Calculated properties

| formula | system | theory | remark | core-level Ga 2p binding-energy shift (relative to its element's mean in the defect-free film) [eV] |
|---|---|---|---|---|
| InGaZnO₄ in a low-density amorphous state at 4.75 g/cm³ | Ga atom (neighbours O at 1.88, 1.92, 2.00 and 2.01 Å; H at 1.68 Å; nearest metal Zn at 2.77 Å; 1.68 Å from the defect) at interstitial H (charge -1; as H on metal; nearest metals Ga at 1.7 Å, Zn at 1.8 Å, Ga at 3.1 Å, In at 3.4 Å and In at 3.5 Å) | HSE06 ΔSCF on r²SCAN geometries | not checked against measurements; a learned potential made the glass; usually not the lowest form at this charge; without the cell's charged background, about 0.2 eV higher per unit of positive charge | -0.36 |